First-principles data

We ran TASK on S on O's site near the interface of amorphous HfO2 on monolayer MoS2 (6.0 Å into the amorphous HfO2 from interface 1, at a site bonded to 3 Hf) (remark: one site in one model; a metastable level in HSE06; the same calculation in HSE06 missed its lab check) and found that its transition level above valence band of monolayer MoS2 (+2/+1) is 1.37 eV and its transition level above valence band of monolayer MoS2 (+1/0) is 0.07 eV.
We ran TASK on an S vacancy near the a-Al2O3/monolayer-MoS2 interface (1.5 Å into the monolayer MoS2 from interface 1) (remark: one site in one model; a broken-symmetry spin state; the same calculation in HSE06 missed its lab check) and found that its transition level above valence band of monolayer MoS2 (0/-1) is 1.44 eV.
We ran HSE06+D3(BJ) on a near-interfacial H_i defect in the a-SiO2/single-layer MoS2 heterostructure (5.1 Å into the amorphous SiO2 from interface 2, bonded to 1 O at charge +1, bonded to 1 Si at charge -1) (remark: one site in one model; one charge is only metastable; its depth differs with its charge; this method missed its lab check) and found that its transition level above valence band of monolayer MoS2 (+1/0) is 2.45 eV, its transition level below conduction band of monolayer MoS2 (+1/0) is -0.33 eV, its transition level above valence band of amorphous SiO2 (+1/0) is 5.20 eV and its transition level below conduction band of amorphous SiO2 (+1/0) is 2.28 eV.
When V_S near the h-BN/1L-MoS2 interface (1.5 Å into the monolayer MoS2 from interface 1) is calculated with TASK (remark: one site in one model; the defect moves or rebonds away from this site; includes a wider rearrangement of the stack; a broken-symmetry spin state; the same calculation in HSE06 missed its lab check), the transition level above valence band of monolayer MoS2 (0/-1) is 1.38 eV.